DFT results

Calculations on Ti on C's site in 3C-SiC (space group F-43m) (charge +1, 1 unpaired electron, Ti relaxed off the site, like an interstitial beside a vacancy) with DFT-r2SCAN yield an off-centre shift of titanium relative to the lattice site of 1.29 angstrom.